Computed values

We ran LDA on anatase TiO2 with 1 Ga for Ti and 1 Cl for O in 8 formula units (lowest arrangement found, stress-free, space group P1, the ideal anatase cell's axes a ≤ b) (remark: not checked against measurements; includes local shifts around the defects) and found that its polar displacement parallel to a averaged over titanium sites is 0.025 Å, its average polar displacement of Ti along b is 0.138 Å, its average polar displacement of Ti along c is 0.018 Å and its ionic dipole moment per unit volume from formal charges is 14.2 μC/cm2.

When a Zn atom (with a share of the trapped electrons; neighbours O at 1.94, 2.03 and 2.05 Å; nearest metal In at 2.80 Å; 1.71 Å from the defect) at an O vacancy (charge 0; the missing O was bonded to 1 In, 1 Ga and 2 Zn; nearest metals Zn at 1.7 Å, In at 1.7 Å, Ga at 2.0 Å, Zn at 2.4 Å and Zn at 3.5 Å) in amorphous multicomponent oxide with In, Ga and Zn cations in a mole ratio of 2:1:3 is calculated with LAK on r2SCAN geometries (remark: such values missed their lab check; a learned potential made the glass; it may ionize in a larger cell; includes a lasting rearrangement of the glass; the sign means little, as η is near 1), the ⁶⁷Zn NQCC (C_Q) is 21.4 MHz and the asymmetry parameter η of the electric field gradient tensor is 0.86.

We ran GGA-PBEsol on magnesium substituting for nickel in CaF2-type NiSi2 (remark: not checked against measurements) and found that its diagonal component of the isotropic elastic dipole tensor, P_11 = P_22 = P_33 (positive for lattice expansion) is 17.0 eV.

We ran r2SCAN+rVV10 on the band of the Ge-H stretch of GeH bonded to Ge and two Si (one mode per cell) at the reacting site after the step SiH2Cl2(g) → SiHCl2* + H* (at two bonded surface atoms (bare Ge and bare Ge)) on otherwise hydrogen-terminated Si(110) surface (lateral cell size 1.3 nm²) (remark: not checked against measurements; this method's intensities are noisy on Si and Ge, and weak ones by twofold or more; the product may have lower forms) and found that its absolute IR intensity A per cell (E-field perpendicular to the surface) is 9.3 km/mol.

We ran r2SCAN+rVV10 on a single Ru adatom on Mo(110) with Pd in a quarter of its top layer (remark: not checked against measurements; the added element's arrangement is assumed) and found that its lowest-barrier direction's hop activation energy is 1.249 eV and its barrier for replacement of a surface-layer atom by the adatom (exchange process) is 0.924 eV.

We ran ωB97M(2)//PBE0-D3(BJ) on the gas-phase reaction SeEt2 → SeEt + Et and found that its ΔH_diss(298 K) of the bond is 273.2 kJ mol⁻¹.

We ran r2SCAN+rVV10 on a freestanding (10-10)-oriented α-Al2O3 (corundum structure, R-3c) film 12 cation layers thick (indexing cell: 4.8 × 4.8 × 13.0 Å, surface substitution: O → 2 F, count on each face: 2 per 62 Å² cell) (remark: not checked against measurements) and found that its mean metal–ligand bond distance ⟨d⟩ in metal layer 1 numbered from the termination with the higher vacuum level is 1.773 Å, its mean metal–ligand bond distance ⟨d⟩ in metal layer 2 numbered from the termination with the higher vacuum level is 1.866 Å, its mean metal–ligand bond distance ⟨d⟩ in metal layer 3 numbered from the termination with the higher vacuum level is 1.894 Å, its mean metal–ligand bond distance ⟨d⟩ in metal layer 4 numbered from the termination with the higher vacuum level is 1.897 Å, its mean metal–ligand bond distance ⟨d⟩ in metal layer 5 numbered from the termination with the higher vacuum level is 1.898 Å and its mean metal–ligand bond distance ⟨d⟩ in metal layer 6 numbered from the termination with the higher vacuum level is 1.899 Å.

When trimethylindium adsorbed on amorphous HfO2 surface with an OH density of 6.7 nm⁻² (lateral cell area: 1.19 nm²) is calculated with r2SCAN+rVV10 (remark: not checked against measurements; one patch of a glass that a learned potential made), the E_ads of the molecule (negative = bound) is -1.26 eV.

When Sn_Zn-H complex near the a-Al2O3/a-InGaZn4O7 interface (d_int = 2.3 Å (in a-InGaZn4O7, from interface #1)) is calculated with HISS (remark: one site in one model; one charge is only metastable; the glass itself may hold the carrier; the same calculation in HSE06 missed its lab check), the (+3/+2) charge transition level above the a-InGaZn4O7 VBM is 3.64 eV.

We ran r2SCAN ΔSCF on r2SCAN+rVV10 geometries on a C atom (bonded to O and 2 C, and to Ir of the surface; C-O 1.40 Å, C-C 1.44 to 1.52 Å, C-surface Ir 2.12 Å) of intact adsorbed hexafluoroacetylacetone (enol) on bare Ir(111) surface (0.98 nm⁻² coverage) (remark: not checked against measurements) and found that its core-level C 1s binding-energy shift (relative to C bonded to O and 2 C in gaseous Hhfac, 1.31, 1.36 and 1.52 Å from its heavy neighbours, after adding the adsorbate-free surface's work function) is -2.76 eV, its initial-state part of the C 1s shift (relative to C bonded to O and 2 C in gaseous Hhfac, 1.31, 1.36 and 1.52 Å from its heavy neighbours, after adding the adsorbate-free surface's work function) is 0.13 eV and its final-state (screening) part of the C 1s shift (relative to C bonded to O and 2 C in gaseous Hhfac, 1.31, 1.36 and 1.52 Å from its heavy neighbours, after adding the adsorbate-free surface's work function) is -2.89 eV.

When substitutional Si on the Ta site in amorphous Ta50Si20N30 (unweighted average over sites) is calculated with r²SCAN (remark: not checked against measurements; a learned potential made the glass; some hops end in hardly any well; sites were chosen for an easy hop of the host's atom), the migration energy for exchange with a neighbouring Ta vacancy is 0.76 eV.

We ran harmonic transition-state theory on RPBE//rev-vdW-DF2 on SiBrI2* dissociation to SiI2* + Br* over Si-terminated TiSi(210) (lattice constants b < c < a) (remark: a bond is so stretched that an adsorbate may be little more than its pieces; no saddle was found on the path) and found that its log₁₀(k_−1/s⁻¹), reverse step, per site with θ = 1 for each reacting adsorbate, T = 300 °C is 11.5.

When an O atom (bonded to 1 In and 2 Zn; 2.90 Å from the defect) at an O vacancy holding one H (charge -1; as H on metal; the missing O was bonded to 1 Ga and 3 Zn; nearest metals Ga at 1.7 Å, Zn at 1.8 Å, Zn at 2.1 Å, Ga at 3.7 Å and In at 3.7 Å) in underdense amorphous InGaZnO4 of density 4.75 g/cm³ is calculated with r²SCAN (remark: not checked against measurements; a learned potential made the glass; it may ionize in a larger cell; metals trap two of the electrons, and in HSE06 such forms are almost never as stable as charge +1; without the cell's charged background, about 0.2 eV higher per unit of positive charge; with the core hole its sign may differ), the ΔE_B(O 1s, initial state) with respect to the pristine-film O average is -0.14 eV and the initial-state contribution to the O 1s binding energy shift, referenced to the same atom with no defect present is 0.30 eV.

We ran r²SCAN on C_O-F complex near the a-Al2O3/a-InGaZnO4 interface (d_int = 1.2 Å (in a-InGaZnO4, from interface #1)) (remark: one site in one model; includes a wider rearrangement of the stack; a nearby site is lower; a lower state of another sort isn't counted; not checked against measurements) and found that its binding energy versus interstitial F 6.3 Å into amorphous InGaZnO4, positive if bound, p-type limit with E_F at the a-InGaZnO4 VBM is -0.62 eV, its E_bind (> 0 if bound) relative to interstitial F 6.3 Å into amorphous InGaZnO4, E_F at mid-gap (a-InGaZnO4) is 0.16 eV and its F dissociation energy to interstitial F 6.3 Å into a-InGaZnO4, E_F at the CBM of a-InGaZnO4 is 0.16 eV.

When a Ti atom (bonded to 4 N) of gaseous tetrakis(dimethylamido)titanium (Ti(NMe2)4) (free molecule) is calculated with r2SCAN on r2SCAN+rVV10 geometries, the Bader charge on Ti in the ground state is 2.03 e and the atoms-in-molecules (AIM) charge on Ti with the core vacancy present and its charge counted is 1.75 e.

We ran transition-state theory on PBE0-D3(BJ) on the gas-phase reaction Ru(acac)3 + NH3 → Ru(NH2)(acac)2 + Hacac (acac: acetylacetonato) (remark: not checked against measurements; the saddle lies below the separated products; a lower saddle may have been missed; the barrier from the reactants' complex may be much higher) and found that its log10 of the pseudo-first-order rate coefficient (s⁻¹) at 200 °C under 100 Pa of the co-reactant is -9.0, its log10 of the pseudo-first-order rate coefficient (s⁻¹) at 300 °C under 100 Pa of the co-reactant is -6.9 and its log10 of the pseudo-first-order rate coefficient (s⁻¹) at 400 °C under 100 Pa of the co-reactant is -5.5.

When the reactant complex of the gas-phase ligand exchange WH2Cp2 + AlCl3 → WH2CpCl + AlCpCl2 (singlet) is calculated with ωB97X-D3(BJ), the distance between the Al and C atoms that become bonded in the reaction is 2.84 Å and the Mayer bond order for the aluminum–carbon bond established in the course of the reaction is 0.06.

We ran RPBE//r2SCAN+rVV10 on the reaction O-TaCl4* + SiH4 → O-TaHCl3* + SiH3Cl (ligand swap with a co-reactant; following O-H* + TaCl5 → O-TaCl4* + HCl; the grafted Ta is bonded to one O and one OH of the surface) on α-cristobalite SiO2(101) with 4.9 single silanols per nm² (1.63 nm² cell) (remark: not checked against measurements) and found that its forward reaction barrier from the adsorbed state is 0.70 eV, its energy of the transition state above the separated reactants is 0.74 eV, its reverse activation energy from the adsorbed products is 0.57 eV and its overall kinetic barrier for reaction and desorption (largest cumulative climb between any state and a later one) is 0.74 eV.

We ran PBE0-D3(BJ)//ωB97X-D3(BJ) on the gas-phase dissociation Ti(allyl)Cl3 → Ti(allyl)Cl2 + Cl (remark: not checked against measurements) and found that its dissociation energy at 0 K is 3.44 eV.

When Co substituting for Al at the coincidence interface of RuAl(110) with Ti-terminated TiN(111) (substituting on the most compressed Al site, one solute atom per 1.64 nm², matched at 13:21 surface cells, rotated by 11.3°, TiN strained by 1.7% and -1.2%) is calculated with r²SCAN (remark: not checked against measurements; an idealized interface, with no sites tried inside the TiN), the energy change on moving the solute from a substitutional site in bulk RuAl to the segregation site is 0.03 eV.

We ran LAK with a full core hole on r2SCAN geometries on an O atom (of a hydroxyl; neighbours In at 2.08 Å (which has 6 O), In at 2.20 Å (5 O); H at 0.971 Å; 0.97 Å from the defect) at interstitial H (charge +1; as a hydroxyl; nearest metals Ga at 2.4 Å, Zn at 2.5 Å, In at 2.5 Å, Zn at 2.7 Å and In at 2.7 Å) in amorphous multicomponent oxide with In, Ga and Zn cations in a mole ratio of 4:2:3 (1 eV broadening applied, energy calibrant: measured ZnO peak) (remark: not checked against measurements; a learned potential made the glass) and found that its X-ray absorption cross-section σ at O K-edge peak 1 of 2 is 1.19 Mb and its O K-edge absorption cross section at the 2nd of 2 peaks is 0.93 Mb.

We ran ωB97M-V/SMD//B3LYP-D4 on the first intermediate in the aqueous cleavage of the Si-O bond of SiF2-O in the ring SiF2O(SiH2O)2 (a cluster model of strained SiO2) by H3PO4 (3 further explicit waters, etchant at 1 mol/L, associative path; at this point: adduct) and found that its Si-O Wiberg bond order (bond to the leaving group) is 0.56, its IAO partial charge of the central Si is 1.96 e and its charge of the departing O atom in the intrinsic atomic orbital basis is -1.03 e.

We ran binary-encounter-Bethe (BEB) theory on Hartree-Fock orbitals with an ωB97M-V threshold on gaseous HfF4(thf) (name: tetrafluoro(tetrahydrofuran)hafnium) (remark: not checked against measurements; Hartree-Fock's electronic state may differ from DFT's) and found that its total electron-impact ionization cross section at 100 eV is 16.9 Å², its total electron-impact ionization cross section at 200 eV is 14.8 Å², its total electron-impact ionization cross section at 500 eV is 9.46 Å² and its total electron-impact ionization cross section at 1000 eV is 5.93 Å².

When the etch step *PtO + *O → PtO2(g) (the Pt is an adatom, and takes O from the terrace) on Pt(111) whose terrace holds 3.7 O atoms per nm² (lateral cell area of 1.07 nm²) is calculated with transition-state theory on rev-vdW-DF2//r2SCAN+rVV10 (remark: not checked against measurements; its electronic state is in doubt; the path was followed in a higher electronic state; the products lie above the transition state), the lg(k/s⁻¹) for passage over the barrier at 25 °C is 2.9, the lg(k/s⁻¹) for passage over the barrier at 250 °C is 7.3 and the lg(k/s⁻¹) for passage over the barrier at 600 °C is 9.7.